ZnO, (110) film, about 10 Å thick, with Ni for the outermost Zn / DFT-PBE / ionization potential (IP): 5.1 eV
BeMgO₂ in P3m1, no. 156, (112̄0) facet, film thickness 4.5 Å / DFT-PBEsol / ionization potential (IP): 5.5 eV
MgZnSSe in P3m1, no. 156, (112̄0) facet, film thickness 16.1 Å / DFT (LDA) / ionization potential (IP): 6.2 eV
Ga₆TeSe₅, 2D slab / DFT (LDA) (remark: doubtful) / ionization potential (IP): 5.8 eV
monoclinic yttrium sesquioxide in C2/m, no. 12, (100) facet, film thickness 18.2 Å / DFT-r2SCAN / ionization potential (IP): 5.4 eV
ordered Ga₀.₅Al₀.₅Sb in P3m1, no. 156, (112̄0) facet, film thickness 4.4 Å / DFT-PBE / ionization potential (IP): 5.2 eV
B1 potassium fluoride, (001) facet, film thickness 13.5 Å / PBE+D3 / ionization potential (IP): 5.9 eV; vs expt.: KF (Fm-3m): ionisation energy = 10.44 eV (photoelectric threshold)
HgMg3S2Te2 in P3m1, (11-20) surface, 6.5 Å film / WC / ionization potential (IP): 5.6 eV
MgO in Pm-3n, (001) surface, 9.4 Å film / HSE06@PBE / ionization potential (IP): 5.6 eV; vs expt.: MgO (Fm-3m): ionisation energy = 6.7 eV (MIES)
ordered Hf₀.₇₅Zr₀.₂₅S₂, 2D slab / rev-vdW-DF2 / ionization potential (IP): 6.7 eV
titanium(IV) oxide, (001) slab, thickness of about 14 Å, with substitution of the outermost O by Se / DFT-HSE06 / ionization potential (IP): 7.3 eV
ordered InTe₀.₅S₀.₅, 2D slab / MS2 / ionization potential (IP): 5.4 eV